Computed values

When a defect pair of substitutional Au and a F interstitial defect in c-Si (net spin 0 μB at charge +2 and 1 μB at charge +1) is calculated with r²SCAN (remark: it has rearranged away from the named sites; one charge would lose its carrier to a band; such barriers missed their lab check, and real ones can be far lower), the Marcus-theory energy barrier to electron capture, initial charge +2 is 2.14 eV, the classical hole trapping barrier from configuration-coordinate potential energy curves, defect charge +1 before capture is 0.05 eV and the Marcus activation energy for hole capture by the defect in charge state +1 is 0.05 eV. When a defect pair of a F-on-N substitution and the Ga vacancy in wurtzite GaN (net spin 2 μB at charge +1 and 1 μB at charge 0) is calculated with HSE06 (remark: the spin is unsure; the carrier changes its orbital on the way; such barriers missed their lab check, and real ones can be far lower), the Marcus-theory energy barrier to electron capture, initial charge +1 is 1.14 eV, the classical hole trapping barrier from configuration-coordinate potential energy curves, defect charge 0 before capture is 0.41 eV and the Marcus activation energy for hole capture by the defect in charge state 0 is 0.15 eV. We ran HSE06 on an Ir interstitial defect in monoclinic HfO2 in P21/c, monoclinic (net spin 1 μB at charge +2 and 0 μB at charge +1) (remark: the host also self-traps holes; such barriers missed their lab check, and real ones can be far lower) and found that its Marcus activation energy for hole capture by the defect in charge state +1 is 0.50 eV. When a Ti interstitial defect in 4H-SiC (net spin 2 μB at charge +2 and 3 μB at charge +1) is calculated with DD-r2SCAN (remark: such barriers missed their lab check, and real ones can be far lower), the Marcus-theory energy barrier to electron capture, initial charge +2 is 0.87 eV, the classical hole trapping barrier from configuration-coordinate potential energy curves, defect charge +1 before capture is 1.77 eV and the Marcus activation energy for hole capture by the defect in charge state +1 is 2.01 eV. We ran r²SCAN on an oxygen divacancy in InGaZnO4 in P2/m, monoclinic (with its cations ordered, on the O site with 3 In + 1 Zn neighbours at a mean 2.12 Å and the O site with 3 In + 1 Zn neighbours at a mean 2.12 Å, net spin 1 μB at charge +1 and 0 μB at charge 0, in a metastable form at charge 0) (remark: one charge is never the lowest (negative U); one charge would lose its carrier to a band; from an extrapolated curve; such barriers missed their lab check, and real ones can be far lower) and found that its Marcus-theory energy barrier to electron capture, initial charge +1 is 0.33 eV and its Marcus activation energy for hole capture by the defect in charge state 0 is 0.32 eV. We ran HSE06 on an Os-on-Si substitution in α-quartz SiO2 (net spin 1 μB at charge +1 and 0 μB at charge 0) (remark: the spin is unsure; such barriers missed their lab check, and real ones can be far lower) and found that its Marcus activation energy for hole capture by the defect in charge state 0 is 0.90 eV. When a C interstitial defect in β-Si3N4 (net spin 1 μB at charge -1 and 0 μB at charge -2, in a metastable form at charge -1) is calculated with r²SCAN (remark: such barriers missed their lab check, and real ones can be far lower), the Marcus activation energy for hole capture by the defect in charge state -2 is 0.24 eV. When C on O's site in beta-Ga2O3 in C2/m (on the O site with 3 Ga neighbours at a mean 1.87 Å, net spin 0 μB at charge 0 and 1 μB at charge -1) is calculated with HSE06 (remark: other motions may carry the capture; one vibration describes it poorly; the host also self-traps holes; from an extrapolated curve; such barriers missed their lab check, and real ones can be far lower), the Marcus activation energy for hole capture by the defect in charge state -1 is 0.25 eV.